Simulation summary

## clean (001)-oriented monoclinic HfO₂ surface, surface Hf atom (bonded to 4 O, and to C of the adsorbate; 0.9 Å below the adsorbate-free surface's top heavy atom) beside intact adsorbed SiMe3(NHSiMe3), adsorbate coverage of 0.95 per nm²
HSE06 ΔSCF on r2SCAN+rVV10 geometries results
remark: its lab check passed, but had no case like this; the surface is metastable, as it has a lower form; its calibration, in a metal, may not carry over; at best metastable, as a reacted form is lower; a bond of the surface opens; less sure for a transition metal in a compound
Hf 4f7/2 binding energy (referenced to the vacuum level of the adsorbate-free surface, calibrated to one measured line): 22.37 eV